Compound, System, Functional, Remark, Result
the sublimation Mg2(NiPr2)2(tBu)2(s) → Mg2(NiPr2)2(tBu)2(g), "molecular crystal, space group P21/c, 4 formula units per primitive cell", PBE0-D4//rev-vdW-DF2, the same calculation in rev-vdW-DF2 missed its lab check on differences between like compounds, static sublimation energy without vibrational contributions 107.8 kJ mol⁻¹; ΔH_sub(298 K) estimated as ΔE_static − 2RT 102.9 kJ mol⁻¹; dispersion component (D4) of the static energy of sublimation 124.4 kJ mol⁻¹
"Si (001) (2×1 phase, H-capped elsewhere)", "band of the Si-Si stretch of SiH3 bonded to Si (mixed with the motion of the slab's own bonds; one mode per cell) at the reacting site after the step Si2H6(g) → SiH3* + SiH3* (at the two atoms of one dimer (bare Si and bare C)), 2.4 nm² cell", DFT (PBEsol), "not checked against measurements; the product may have lower forms; less sure, as it couples to atoms that were held; rough, from few k-points", IR band intensity per simulation cell (sum over both field directions parallel to the surface) 26 km/mol